Compound  Symmetry  Case  Theory  Remark  Result
W<sub>2</sub>C (tungsten hemicarbide)  P-31m  vacancy-mediated migration of beryllium, substituting for W, as a complex with a vacant W site  RPBE on r2SCAN geometries  not checked against measurements; activation energies built on it missed their lab check  migration energy in the (001) plane 2.44 eV; upper-bound activation energy for migration in three dimensions 2.60 eV; highest saddle-point energy for solute jumps, relative to the most stable solute–vacancy pair 2.27 eV
AlOs  Pm-3m  vacancy-mediated migration of titanium, starting from an Ti_Os–V_Os pair, whose minimum-energy arrangement puts Ti on the Al sublattice  PBEsol on r2SCAN geometries  not checked against measurements; an upper bound; activation energies built on it missed their lab check  3D migration barrier 3.32 eV; highest saddle-point energy for solute jumps, relative to the most stable solute–vacancy pair 1.81 eV
AlCTi<sub>2</sub>  P6<sub>3</sub>/mmc  tin diffusing interstitially  optB86b-vdW on r2SCAN geometries  not checked against measurements  migration energy in the (001) plane 1.13 eV; upper-bound activation energy for migration in three dimensions 9.41 eV; solution energy at the highest saddle point, relative to bulk Sn 1.38 eV
fcc gold  -  gold-vacancy-assisted migration of gold-site zinc, path: the lowest for long-range travel  RPBE  -  activation energy for migration 0.38 eV
IrO2  P42/mnm  V migration by the vacancy mechanism, on Ir's site, paired with a vacancy of Ir  r²SCAN  not checked against measurements; activation energies built on it missed their lab check  3D migration barrier 5.21 eV; highest saddle-point energy for solute jumps, relative to the most stable solute–vacancy pair 3.73 eV
Ni3Si  Pm-3m  Re migration by the interstitial mechanism  optB86b-vdW on r2SCAN geometries  not checked against measurements  migration energy in the (001) plane 1.11 eV; 3D migration barrier 1.32 eV; solution energy at the highest saddle point, relative to bulk Re 5.84 eV
TaSi<sub>2</sub> (tantalum disilicide)  P6<sub>2</sub>22  vacancy-mediated migration of osmium, substituting for Ta, as a complex with a vacant Ta site  optB86b-vdW on r2SCAN geometries  not checked against measurements; an upper bound; activation energies built on it missed their lab check  3D migration barrier 5.72 eV; highest saddle-point energy for solute jumps, relative to the most stable solute–vacancy pair 4.48 eV
NbAl3  I4/mmm  Rh migration by the vacancy mechanism, on Al's site, paired with a vacancy of Al  optB86b-vdW on r2SCAN geometries  not checked against measurements; activation energies built on it missed their lab check  migration energy in the (001) plane 1.66 eV; upper-bound activation energy for migration in three dimensions 1.76 eV; highest saddle-point energy for solute jumps, relative to the most stable solute–vacancy pair 1.66 eV
Al<sub>3</sub>Ni<sub>2</sub>  P-3m1  vacancy-mediated migration of palladium, substituting for Al, as a complex with a vacant Al site  r²SCAN  not checked against measurements; activation energies built on it missed their lab check  migration energy in the (001) plane 1.19 eV; upper-bound activation energy for migration in three dimensions 1.88 eV; highest saddle-point energy for solute jumps, relative to the most stable solute–vacancy pair 1.19 eV
TiB<sub>2</sub> (titanium diboride)  P6/mmm  vacancy-mediated migration of lanthanum, substituting for Ti, as a complex with a vacant Ti site  r²SCAN  not checked against measurements; activation energies built on it missed their lab check  migration energy in the (001) plane 5.81 eV; upper-bound activation energy for migration in three dimensions 8.27 eV; highest saddle-point energy for solute jumps, relative to the most stable solute–vacancy pair 2.26 eV
WSi<sub>2</sub> (tungsten silicide)  I4/mmm  vanadium diffusing interstitially  RPBE on r2SCAN geometries  not checked against measurements  migration energy in the (001) plane 0.94 eV; 3D migration barrier 1.95 eV
NbN (niobium(III) nitride)  P-6m2  vacancy-mediated migration of gold, substituting for Nb, as a complex with a vacant Nb site  r²SCAN  not checked against measurements; activation energies built on it missed their lab check  migration energy in the (001) plane 2.62 eV; upper-bound activation energy for migration in three dimensions 3.59 eV; highest saddle-point energy for solute jumps, relative to the most stable solute–vacancy pair 1.76 eV
TiSi<sub>2</sub> (titanium disilicide)  Cmcm  iron diffusing interstitially, a < c < b  optB86b-vdW on r2SCAN geometries  not checked against measurements; a structure wasn't relaxed in its final electronic state  energy barrier for migration parallel to [100] 3.64 eV; upper bound on the migration barrier within the (010) plane 3.94 eV; upper-bound activation energy for migration in three dimensions 3.94 eV; solution energy at the highest saddle point, relative to bulk Fe 3.61 eV
diffusion of the pair of substitutional Ru and a vacancy on Al sites along the Σ5 (310)[001] symmetric tilt grain boundary in L12 Al3Sc  -  -  RPBE  not checked against measurements  barrier height for diffusive migration along [001] 2.22 eV; barrier height for diffusive migration along [1-30] 3.34 eV; lowest-direction migration energy relative to bulk 0.39 eV; migration barrier in the easiest direction minus the bulk's, plus the segregation energy -1.92 eV
Ti (titanium)  P6<sub>3</sub>/mmc  nickel diffusing interstitially  optB86b-vdW on r2SCAN geometries  not checked against measurements; activation energies built on it missed their lab check  energy barrier for migration parallel to [001] 0.13 eV
AlIr  Pm-3m  vacancy-mediated migration of niobium, substituting for Al, as a complex with a vacant Al site  optB86b-vdW on r2SCAN geometries  not checked against measurements; activation energies built on it missed their lab check  3D migration barrier 3.37 eV; highest saddle-point energy for solute jumps, relative to the most stable solute–vacancy pair 3.37 eV